{"formula": "TiWS2Se2", "sg": "R3m", "case": "constrained to the WSnS2Se2 lattice", "xc": "SCAN+rVV10", "calculated bandgap [eV]": 0.00}
{"formula": "Nb5RuCN5", "sg": "P3m1", "xc": "HSE06", "calculated bandgap [eV]": 0.00}
{"formula": "HgCdSTe", "sg": "Pmm2", "case": "biaxial ε∥ = +0.8%, (001) plane", "xc": "r2SCAN+rVV10", "remark": "doubtful: the gap is so narrow that the bands may be crossed or inverted", "calculated bandgap [eV]": 0.11}
{"formula": "ZrHfS4", "sg": "P2/m", "case": "uniaxial strain ∥ [010]: -1%", "xc": "rVV10", "calculated bandgap [eV]": 0.79}
{"formula": "W2Nb2CN3", "sg": "Pmm2", "xc": "r2SCAN+SOC", "calculated bandgap [eV]": 0.00}
{"formula": "Li2TeBr6", "sg": "R-3", "xc": "HSE06+D3", "calculated bandgap [eV]": 3.34}
{"formula": "Mg2Zn2S3Se", "sg": "Pm", "case": "+0.8% uniaxial strain along [010]", "xc": "HSE06", "calculated bandgap [eV]": 3.41}
{"formula": "PbCu2SiSe2Te2", "sg": "C2", "xc": "HSE06", "calculated bandgap [eV]": 1.41}
{"formula": "SrAsH", "sg": "P2_1/m", "xc": "ωB97X", "calculated bandgap [eV]": 5.45}
{"formula": "Ga4InBAs6", "sg": "P3m1", "xc": "LDA", "calculated bandgap [eV]": 0.00}
{"formula": "KP3", "sg": "I4/mcm", "case": "constrained to the RbP3 lattice", "xc": "PBEsol+SOC", "calculated bandgap [eV]": 1.24}
{"formula": "Cu7P", "sg": "Fm-3m", "xc": "HSE12", "calculated bandgap [eV]": 0.00}
{"formula": "NbWC2", "sg": "Pmm2", "xc": "HSE06", "calculated bandgap [eV]": 0.00}
{"formula": "SrV2O6 (strontium metavanadate)", "sg": "C2/m", "case": "pressure: 6 GPa", "xc": "PBEsol", "calculated bandgap [eV]": 2.28}
{"formula": "Li2SiN2", "sg": "I4/mmm", "case": "constrained to the Li2CN2 lattice", "xc": "AM05", "calculated bandgap [eV]": 0.56}
{"formula": "Al2Mg2S3Te2", "sg": "P-3m1", "case": "biaxial ε∥ = -2.4%, (0001) plane", "xc": "HSE06+D3", "calculated bandgap [eV]": 2.75}
{"formula": "full-Heusler Ru2VSi", "xc": "HSEsol", "remark": "not the ground state", "calculated bandgap [eV]": 0.00}
{"formula": "Sc3PS2", "sg": "Immm", "xc": "HSE06", "calculated bandgap [eV]": 0.00}
{"formula": "InMgBa4", "sg": "P4/mmm", "xc": "HISS", "calculated bandgap [eV]": 0.00}
{"formula": "GeSi2", "sg": "I-4m2", "xc": "M11", "calculated bandgap [eV]": 4.72}
{"formula": "SeF4", "sg": "P21", "case": "at 0.5 GPa", "xc": "SCAN0", "calculated bandgap [eV]": 6.77}
{"formula": "In2Ga2AlN5", "sg": "R3m", "xc": "revPBE0", "calculated bandgap [eV]": 2.28}
{"formula": "ZrV5C6", "sg": "P4/mmm", "xc": "rMS-RPBEl", "calculated bandgap [eV]": 0.00}
{"formula": "Hg2PbS3", "sg": "Cc", "case": "constrained to the CdHg2S3 lattice", "xc": "HSE06", "remark": "doubtful: a control may not isolate what it is meant to, or may not be quite as described", "calculated bandgap [eV]": 2.10}